Task: estimate the LDA result for wurtzite AlN with 16.7% Ca and 16.7% Ti on the cation sublattice ((0001) film at +1% biaxial strain, one quasi-random Al32Ca8Ti8N48 cell, single domain) (remark: the same calculation in r2SCAN+rVV10 missed its lab check).
Answer: clamped-film piezoelectric coefficient d33,f along the film normal 9.50 pm/V

Q: What does r2SCAN+rVV10 give for H2O adsorbed on a full inhibitor layer of 2,2,6,6-tetramethyl-3,5-heptanedione (enol) (bound by Hthd → C11H19O2* + ½ H2; 1.3 per nm²) on clean Cu(111) (1.48 nm² cell) (remark: this method missed its lab check on layers' densities and losses; includes a rearrangement of the surface)?
A: The molecular ΔE_ads (negative for binding) is -0.71 eV.

Q: What does r2SCAN on HSE06 geometries give for Mg on Zn's site next to a vacancy of Zn in wurtzite ZnO (P63mc) (charge +1, spin 3/2, about Cs symmetry)?
A: The total magnesium spin population is 0.00 electrons, the total oxygen spin population is 2.76 electrons and the total zinc spin population is 0.24 electrons.

Q: What does rev-vdW-DF2 with HSE06 band edges give for substitutional Pt on the Ga site in indium gallium zinc oxide (ZnInGaO₄) (R3m, rhombohedral) (with the pure elements as reservoirs) (remark: not checked against measurements)?
A: The formation energy with the Fermi level at midgap is 5.63 eV and the energetically most favorable charge state, Fermi level halfway between VBM and CBM is 0.00 e.

Q: What does LDA on PBEsol geometries give for a random distribution of yttrium vacancies in YAl₂ (Fd-3m, cubic) (5.9 per 100 lattice sites, or 18% of the Y sites)?
A: The N(E_F) is 0.51 states/(eV atom).

Q: What does PBE0-D3(BJ)//ωB97X-D3(BJ) give for gaseous SbOCl2 (name: dichlorooxoantimony) (remark: not checked against measurements)?
A: The IE_v is 10.55 eV, the adiabatic IP (cation undergoes rearrangement) is 9.33 eV, the EA_v is 3.45 eV, the electron affinity E(optimized neutral) − E(optimized anion) is 3.94 eV and the negative-ion vertical detachment energy is 4.24 eV.

Q: What does r2SCAN+rVV10//rev-vdW-DF2 give for AlNb₂ (P4₂/mnm, tetragonal) (remark: not checked against measurements)?
A: The G_f at 200 °C (harmonic phonon calculation) is -0.318 eV/atom, the G_f at 300 °C (harmonic phonon calculation) is -0.313 eV/atom and the G_f at 400 °C (harmonic phonon calculation) is -0.307 eV/atom.

Q: What does optB88-vdW//rev-vdW-DF2 give for c-[CCCH₂CH₂CHCCH₂CH]* → CCH₂CH₂CHCCH₂CHC* on Ir(211) (remark: not checked against measurements)?
A: The ΔE_rxn (species adsorbed separately) is -0.09 eV.

Q: What does r2SCAN give for polar orthorhombic ZrO₂ (space group 29) with cation-site Ba at 3.12% and compensating O vacancies on 1.56% of the O sublattice ((001) film at -2% biaxial strain, one quasi-random Zr31BaO63 cell, uniform polarization reversal with the polar and spacer layers swapping roles) (remark: the same calculation in r2SCAN+rVV10 missed its lab check; real films switch at far lower fields)?
A: The intrinsic coercive field for forward switching, from the steepest slope of the energy path is 10.8 MV/cm and the ideal coercive field from the steepest point of the switching energy profile, backward is 7.9 MV/cm.

Task: estimate the r2SCAN result for Hf₀.₅Zr₀.₅O₂ in the polar orthorhombic Pca2_1 phase ((011) film at -2% biaxial strain, one quasi-random Hf16Zr16O64 cell, single domain, axis 1 the long one and 3 along the polarization as counted from fluorite) (remark: not checked against measurements).
Answer: e33 piezoelectric coefficient -1.37 C m⁻², e31 piezoelectric coefficient -1.11 C m⁻², e32 piezoelectric coefficient -1.42 C m⁻², e15 piezoelectric coefficient -0.07 C m⁻² and e24 piezoelectric coefficient 0.85 C m⁻²

Q: What does rev-vdW-DF2//r2SCAN+rVV10 give for the reaction Al* + 3 F* + CO(g) → Al vacancy + AlF3(CO)(g) at a top Al atom (originally bonded to 5 F) on α-AlF₃(11-20) (1.39 nm² cell) (remark: not checked against measurements)?
A: The energy change of the overall reaction per etched atom is 2.88 eV.

Task: estimate the r2SCAN ΔSCF on r2SCAN+rVV10 geometries result for an O atom (in O2; bonded to O, and to Al of the surface; one of 2 alike) of reacted H2O2 (split into O2 (on Al) and 2 × H (on N)) on clean (10-10) surface of AlN (coverage 1.08 per nm²) (remark: its lab check passed, but had no case like this; other products may be lower; less sure, as electrons probably drifted into a level that the hole pulls down).
Answer: O 1s XPS binding energy referred to the vacuum level of the surface before adsorption and calibrated to a single measured peak 535.46 eV

Q: What does HSE06 on r2SCAN geometries give for an O atom (bonded to 3 In; to 4 In without the defect; 3.80 Å from the defect) at an O vacancy (charge +2; the missing O was bonded to 3 In; nearest metals In at 2.3 Å, In at 2.3 Å, In at 2.5 Å, In at 3.1 Å and In at 3.2 Å) in amorphous phase of In-Ga-Zn-O with 10:1:1 cation stoichiometry (remark: such values missed their lab check; a learned potential made the glass; the sign means little, as η is near 1)?
A: The ¹⁷O NMR quadrupolar coupling parameter C_Q is 4.58 MHz.

Q: What does transition-state theory on rev-vdW-DF2//r2SCAN+rVV10 give for the reaction C(CH3)3* → H* + CH2C(CH3)2(g) (β-hydride elimination; the group's β H atom goes to a surface Si atom that is two bonds from its site) at the two atoms of one dimer (Si-C(CH3)3 and Si-H) on otherwise clean Si(001)-2×1 (2.36 nm² cell) (remark: not checked against measurements; a state with two lone dangling bonds may have a lower, spin-polarized form)?
A: The log10 of the rate coefficient for crossing the barrier, in s⁻¹, at 400 °C is 0.8, the log10 of the rate coefficient for crossing the barrier, in s⁻¹, at 600 °C is 3.7, the log10 of the rate coefficient for crossing the barrier, in s⁻¹, at 800 °C is 5.6 and the log10 of the rate coefficient for crossing the barrier, in s⁻¹, at 1000 °C is 6.8.

Q: What does r2SCAN-D4//ωB97X-D3(BJ) give for the gas-phase dissociation NbEtCl4 → NbEtCl3 + Cl (remark: not checked against measurements)?
A: The D_0 is 3.37 eV.

Q: What does r2SCAN+rVV10 give for the reaction O-AlCl2* + NH3 → O-AlCl(NH2)* + HCl (co-reactant's ligand exchange; following O-H* + AlCl3 → O-AlCl2* + HCl; the grafted Al is bonded to one O and one OH of the surface) on α-cristobalite SiO₂(101) with single silanols (one OH per surface Si) at 4.9 per nm² (1.63 nm² cell) (remark: this method missed its lab check on barriers; a higher saddle may lie on the way; no saddle was found)?
A: The forward reaction barrier from the adsorbed state is 1.70 eV.

Task: estimate the ωB97M-V//r2SCAN+rVV10 result for the reaction Si-H* + SiMe3(NMe2) → Si-NMe2* + SiHMe3 (SiMe3(NMe2) = (dimethylamino)trimethylsilane) on β-Si3N4(0001) with 6.0 Si-H and 6.0 NH per nm² (1.50 nm² cell) (remark: not checked against measurements).
Answer: E(adsorbed products) − E(separated reactants) -0.74 eV, E(separated products) − E(separated reactants) -0.24 eV and energy of desorption of the volatile product 0.50 eV

Task: estimate the rev-vdW-DF2 result for CH₃NCH on N-terminated ε-TaN(10-11) (remark: this method missed its lab check).
Answer: energy of formation from CH₄(g), NH₃(g) and H₂(g) 0.09 eV

Task: estimate the harmonic free energies on r2SCAN+rVV10//rev-vdW-DF2 result for a layer of surface-bound Cl atoms on (021)-oriented ZrSi₂ with silicon termination (unit cell with c < a < b) (0.92 nm² cell) (remark: not checked against measurements; rough, and ignores reactions; a lower bound, as no denser layer was counted).
Answer: θ_eq(200 °C, 10 Pa Cl₂) 10.9 per nm², θ_eq(300 °C, 10 Pa Cl₂) 10.9 per nm² and θ_eq(400 °C, 10 Pa Cl₂) 10.9 per nm²

Task: estimate the B2GP-PLYP-D3(BJ)//ωB97X-D3(BJ) result for the gas-phase dissociative electron attachment e⁻ + BH2(iPr) → BH(iPr)⁻ + H (remark: not checked against measurements; a ground state's spin is unsure).
Answer: thermochemical threshold E_th(0 K) 4.31 eV

Task: estimate the rev-vdW-DF2 result for the reaction AlCl3F* → AlCl2F* + Cl* on Al/Ir-terminated IrAl(110) (remark: this method missed its lab check).
Answer: activation energy from the adsorbed reactant 0.46 eV

Task: estimate the r2SCAN-D4//PBE0-D3(BJ) result for the gas-phase reaction Nb(CH3O)5 → NbH(CH3O)4 + HCHO (remark: not checked against measurements).
Answer: molar enthalpy of reaction at 298 K 217.8 kJ/mol

Q: What does r2SCAN+rVV10 give for the reaction Si-Si + NH3 → Si-NH2 + H-Si of one molecule with one Si-Si bond in a-SiO_x with x = 1.5 (simulation cell: Si₄₄O₆₆) (at one 2.42 Å bond picked for a low transition state, with the attacked Si bonded to 2 O and 2 Si, and the leaving Si to 2 O and 2 Si at angles of 101°, 105° and 125° to the bond) (remark: barely checked against measurements; the glass is a bond-switching model; other bonds change too; probably about 0.2 eV too low, to judge by coupled cluster on molecules; includes the molecule's move from another atom, where it may react more easily; the search may have missed a lower form)?
A: The ΔE‡ relative to the molecule's lowest minimum beside the bond is 2.05 eV.

Q: What does ωB97M-V//ωB97X-D3(BJ) give for the gas-phase dipolar dissociation e⁻ + PH(CF₃) → PH⁻ + CF₃⁺ + e⁻ (remark: not checked against measurements)?
A: The thermochemical threshold E_th(0 K) is 10.83 eV.

Q: What does LC-ωPBE-D3(BJ)/SMD//B3LYP-D4 give for the aqueous oxidation of the Si-H bond of Si(OSiH3)3-H (a cluster model of silicon's native oxide) by H2O2 (3 further explicit waters, etchant at 1 mol/L, multistep oxidation) (remark: this method missed its lab check)?
A: The complexation free energy at 25 °C (reactant complex minus separated reactants) is 37.2 kJ/mol, the ΔG_IM relative to the sum of the isolated reactants (adduct intermediate, T = 25 °C) is 86.1 kJ/mol, the ΔG‡ of TS2 for H transfer with O–H formation, Si–H cleavage and O–O cleavage at 25 °C, measured from the separated reactants is 143.9 kJ/mol and the Gibbs free energy of the product complex relative to the separated reactants at 25 °C is -425.3 kJ/mol.

Task: estimate the ωB97M-V//PBE0-D3(BJ) result for the gas-phase reaction GaH2(NHMe) → GaH2 + NHMe (remark: not checked against measurements).
Answer: bond dissociation enthalpy (BDE) at 298 K 359.4 kJ/mol, Gibbs free energy change of the reaction at 298 K and 1 bar 310 kJ/mol, Gibbs free energy change of the reaction at 500 K and 1 bar 276 kJ/mol and Gibbs free energy change of the reaction at 700 K and 1 bar 243 kJ/mol

Task: estimate the r2SCAN + spin-orbit coupling + Boltzmann transport with a constant mean free path result for Mo₂Hf (Fd-3m, cubic) (r2SCAN structure) (remark: the same calculation in r2SCAN missed its lab check).
Answer: ordinary low-field Hall coefficient R_H at 295 K (negative for electrons) 0.009 ×10⁻¹⁰ m³/C

Task: estimate the PBEsol result for O on N's site in a stack of amorphous ZrO₂ between TiN(001) electrodes (4.2 Å inside the electrode from interface 1, at a site bonded to 6 Ti, 8.6×10¹³ per cm²) (remark: one site in one model; the oxide holds a little charge at the Fermi level; only its sign was checked against measurements).
Answer: change in electron barrier height, ΔΦ_B,n (positive = higher EWF) -0.01 eV

Task: estimate the RPBE on rescaled r2SCAN geometries result for the bound vacancy–nitrogen pair in platinum (Pt) (Fm-3m, cubic) (N next to 4 Pt) (remark: not checked against measurements; run without spin, though r2SCAN would give the crystal moments; a site further from the vacancy may bind it more).
Answer: interstitial N–vacancy binding energy without zero-point correction (positive = attractive) 0.07 eV and E_b(N–vacancy) for interstitial N (positive = bound, incl. r²SCAN ZPE) 0.08 eV

Q: What does r2SCAN give for a vacant Re site in AlRe₂ (I4/mmm, tetragonal)?
A: The relaxation volume in a 216-site supercell is -3.2 Å3 and the d_min(vacancy–Re) is 2.55 Å.

Task: estimate the PBE0-D3(BJ)/SMD//B3LYP-D4 with 12 explicit outer waters result for the acid dissociation [CeF(H₂O)₇]²⁺ ⇌ [CeF(OH)(H₂O)₆]⁺ + H⁺ in water (remark: the same calculation in ωB97M-V/SMD missed its lab check; the method's mean absolute error on like measurements is 2.2 log units; a structure keeps a stray imaginary mode).
Answer: dissociation constant (pKa, 25 °C) 8.3

Q: What does LAK ΔSCF on r2SCAN geometries give for an In atom (neighbours O at 2.05, 2.07, 2.19, 2.19 and 2.35 Å; nearest metal In at 3.21 Å; 2.08 Å from the defect) at an O vacancy (charge +2; the missing O was bonded to 1 In and 2 Ga; nearest metals In at 2.1 Å, Ga at 2.6 Å, Ga at 2.7 Å, Zn at 3.2 Å and In at 3.3 Å) in amorphous phase of In-Ga-Zn-O with 2:1:1 cation stoichiometry (remark: not checked against measurements; a learned potential made the glass; without the cell's charged background, about 0.2 eV higher per unit of positive charge)?
A: The ΔE_B(In 3d) with respect to the pristine-film In average is 0.74 eV.